Calculated properties

crystal & system & method & remark & ²⁹Si a$_{iso}$ [MHz] & A$_{dip}$(²⁹Si) (A∥ = A$_{iso}$ + 2A_dip) [MHz] \\
\hline
β-silicon nitride & Si$_\text{N}$ center, charge +2, spin 1/2, on the N site with 3 Si at a mean 1.73 Å, about C1 symmetry, nucleus: Si with 3 N at 1.68 to 1.70 Å and 1 Si at 2.33 Å, 2.33 Å from the atom with the most spin & r2SCAN on HSE06 geometries & the isotropic part lacks core polarization & -75.8 & -17.6 \\